{"compound": "Al3 Co2 Cu2", "space_group": "I4mm, tetragonal", "method": "PET-OMat-S (machine-learned potential)", "formation energy from the elements [eV atom⁻¹]": -0.33}
{"compound": "Li1 Nd1 Se2", "space_group": "R-3m, rhombohedral", "method": "MS1", "formation energy from the elements [eV atom⁻¹]": -1.78}
{"compound": "ordered TiS1.2Te0.8", "space_group": "P3m1, trigonal", "method": "LDA", "remark": "doubtful: it includes the strain energy of another functional's geometry", "formation energy from the elements [eV atom⁻¹]": -1.29}
{"compound": "Nb4MnRu", "space_group": "Pmma", "method": "r²SCAN", "formation energy from the elements [eV atom⁻¹]": -0.09}
{"compound": "BaMoF6", "space_group": "R-3", "method": "PBEsol", "formation energy from the elements [eV atom⁻¹]": -3.01}
{"compound": "MnPt7", "space_group": "R-3m", "method": "r²SCAN", "formation energy from the elements [eV atom⁻¹]": -0.28}
{"compound": "TaTi3C2Si2", "space_group": "Pmm2", "method": "r²SCAN", "formation energy from the elements [eV atom⁻¹]": -0.37}
{"compound": "ordered Hf0.75Zr0.25Fe2", "space_group": "R3m, rhombohedral", "method": "r²SCAN", "formation energy from the elements [eV atom⁻¹]": -0.24}
{"compound": "C2H6IBi", "space_group": "Pbca", "method": "rVV10", "formation energy from the elements [eV atom⁻¹]": -0.19}
{"compound": "Hf2 Se8 V1 Zr1", "space_group": "C2/m, monoclinic", "method": "r2SCAN+rVV10", "formation energy from the elements [eV atom⁻¹]": -1.33}
{"compound": "CsBe4As2P", "space_group": "C2/m", "method": "SCAN", "remark": "doubtful: it includes the strain energy of another functional's geometry", "formation energy from the elements [eV atom⁻¹]": -0.31}
{"compound": "Be1 Se2 Zn1", "space_group": "Pmc21, orthorhombic", "method": "PBEsol", "formation energy from the elements [eV atom⁻¹]": -0.72}
{"compound": "Ni2 Pt1 Ru3", "space_group": "Pmma, orthorhombic", "method": "rSCAN", "remark": "doubtful: it includes the strain energy of another functional's geometry", "formation energy from the elements [eV atom⁻¹]": 0.18}
{"compound": "PbCdS2", "space_group": "P3m1", "method": "MACE-MPA-0 (machine-learned potential)", "formation energy from the elements [eV atom⁻¹]": -0.49}
{"compound": "C5 Si4 Sn3", "space_group": "P3m1, trigonal", "method": "HSE06", "remark": "doubtful: it includes the strain energy of another functional's geometry", "formation energy from the elements [eV atom⁻¹]": 0.95}
{"compound": "Mn1 Nb1 O6 Sr2", "space_group": "Fm-3m, cubic", "method": "RPA@r2SCAN", "formation energy from the elements [eV atom⁻¹]": -2.91}